Simulation summary

Crystal  Space group  Case  Method  Result
CoFCl  P21/m  spins parallel  LDA  largest spin moment on one atom 2.494 μB
triclinic C$_{12}$H$_{11}$Cl$_{3}$CoN$_{6}$  P$\bar{1}$, No. 2  at p = 1 GPa  optB86b-vdW  largest spin moment on one atom 2.401 μB
orthorhombic Se$_{5}$V  Cmcm, No. 63  AFM stacking of FM (001) layers  r2SCAN+D3(BJ)  largest spin moment on one atom 1.320 μB; energy relative to the ferromagnetic start -2.91 meV per V atom
triclinic C$_{10}$H$_{22}$MnN$_{4}$O$_{16}$P$_{4}$  P$\bar{1}$, No. 2  at p = 5 GPa  r2SCAN+rVV10+SOC  largest spin moment on one atom 4.555 μB; largest orbital moment on one atom, in size 0.001 μB